Simulation summary

## PbVO(PO₄) (space group P1̄, No. 2)
r²SCAN+U results
electron effective mass mn* (density of states): 8.5 m_e
NC (300 K): 6.2e+20 cm^-3
energy of the next same-spin conduction band above the lowest conduction band: 1.09 eV
hole mass: 4.1 m_e
mh* (DOS): 7.4 m_e
valence band effective density of states Nv at 300 K: 5.1e+20 cm^-3